HSE06 gives platinum at the calcium position (Pt(Ca)) in K2NiF4-type Ca2SiO4 (1 of 10 replaced) (remark: doubtful: it includes the strain energy of another functional's geometry) a substitution energy of 8.46 eV. AM05 predicts that a neutral iron vacancy (V(Fe)) in Hf5Fe2Au (I4/mcm) (supercell size: 32 atoms) has a N(E) within ~0.4 eV of EF of 0.938 states/eV per atom. HSEsol gives MgIr4(110) (I4/m) (4.3-Å-thick slab) a calculated band gap Eg of 0.00 eV. LDA gives V4ZnAlC2(11-20) (P-6m2) (5.8-Å-thick slab) a WF of 3.52 eV. PBEsol predicts that a neutral phosphorus antisite on the indium site (P(In)) (next to 4 P) in In2Al4P5Sb (P3m1) (pure-element reservoirs, 36-atom supercell) has a formation energy E_f of 2.03 eV. r2SCAN+rVV10 predicts that a neutral cobalt antisite on the gold site (Co(Au)) in V2Co2Au (P4/mbm) (supercell size: 30 atoms) (remark: doubtful: the cells may be in different spin or electronic states, so their differences needn't come from the stated change) has a N(E) within ~0.4 eV of EF of 0.810 states/eV per atom, a spin polarisation near the Fermi level of -0.13 %, a total spin moment ms of the cell of 0.911 Bohr magnetons and a largest atomic spin magnetic moment of 1.766 Bohr magnetons. BEEF-vdW predicts that Ga substituting for Ni (next to 4 Ni, 4 Pd and 4 Pt) in FePtPd3Ni3 (P-4m2) (1 in 12) has a N(E) within ~0.4 eV of EF of 1.116 states/eV per atom, a spin polarisation near the Fermi level of -49.35 %, a total spin moment ms of the cell of 22.99 Bohr magnetons and a largest atomic spin magnetic moment of 3.091 Bohr magnetons. r2SCAN+rVV10 predicts that a freestanding sheet of GeSeTe (P3m1) (4 ML) has a N(E) within ~0.2 eV of EF of 0.521 states/eV per atom. HSE06 predicts that Ba2TaS2Se2 (I4/mmm) has a N(E) within ~0.2 eV of EF of 0.443 states/eV per atom. r2SCAN predicts that As substituting for Co in Mn2CoAl (F-43m) (1 in 8) (remark: doubtful: the run may have ended in a false, metastable or unconverged electronic or spin state) has a total spin moment ms of the cell of 69.94 Bohr magnetons and a largest atomic spin magnetic moment of 3.909 Bohr magnetons. r2SCAN+D3(BJ) predicts that a neutral niobium vacancy (Vac(Nb)) (site 2 of 2) in Nb2WVS8 (Pmm2) (supercell size: 24 atoms) (remark: doubtful: the cells may be in different spin or electronic states, so their differences needn't come from the stated change) has a N(E) within ~0.4 eV of EF of 0.311 states/eV per atom and a total spin moment ms of the cell of 2.114 Bohr magnetons. HSE06 gives HfV2H4 (I41/a) a N(E) within ~0.4 eV of EF of 0.321 states/eV per atom. PBEsol predicts that zirconium at the tantalum position (Zr(Ta)) (next to 5 Al, 7 Cu, 3 Ta and 1 W) in Ta3WCu4Al4 (Cm) (16.7% Zr doping) (remark: doubtful: the average over energy may be far from the value at the Fermi level itself, and can even change the other way) has a N(E) within ~0.4 eV of EF of 0.525 states/eV per atom. PBEsol gives LaIrAs2 (R-3m) (remark: without LO-TO splitting) a highest phonon wavenumber at q = 0 (without LO–TO splitting) of 220 cm^-1. GW (G0W0 from r2SCAN) gives Cd substituting for Zn in Cu2ZnO4 (I41/amd) (1 in 4) (remark: not the ground state; doubtful) a calculated maximum gap around the Fermi energy of 1.256 eV and a calculated electronic gap between occupied and empty levels of 1.256 eV. r2SCAN predicts that VWMoGe6(100) (Fmm2) (4.6-Å-thick slab) has a WF of 4.51 eV. PBEsol gives TaMoC2 (P4/mmm) an average volume per atom of 10.5 Å³/atom. PBEsol predicts that a neutral sulfur antisite on the manganese site (S(Mn)) (6-fold site) in Y3Mn3S8 (R-3m) (supercell size: 28 atoms) (remark: not the ground state) has an average displacement of first-nearest-neighbor atoms away from the defect site of 0.000 Å and a max. displacement of host atoms of 0.054 Å. TASK predicts that a freestanding sheet of Sc2BiSbTe6 (Cm) (1L) (remark: doubtful) has an EA of 4.02 eV. r2SCAN gives Hf3ZrO8 (C2/m) a calculated maximum gap around the Fermi energy of 4.317 eV and a calculated electronic gap between occupied and empty levels of 4.317 eV. LDA gives phosphorus at the silicon position (P(Si)) (site 3 of 5) in Ge3Si5 (P2/m) (1 of 20 replaced) a substitution energy of 0.21 eV. r2SCAN gives a neutral palladium antisite on the iridium site (Pd(Ir)) in Y3Ir2Pd (Cmmm) (pure-element reservoirs, 24-atom supercell) a formation energy E_f of -0.13 eV. PBEsol predicts that Hf2Au2In(101) (P42/mnm) (10.2-Å-thick slab) has a surface energy σ of 1.66 J/m². r2SCAN gives tungsten at the niobium position (W(Nb)) in Zr3NbC2N2 (R-3m) (1 of 4 replaced) an a-axis length of 3.240 Å, a c of 31.71 Å, a ⟨d⟩ from the doped site to its 6 NNs of 2.237 Å and a relative change in mean atomic volume of -0.691 %.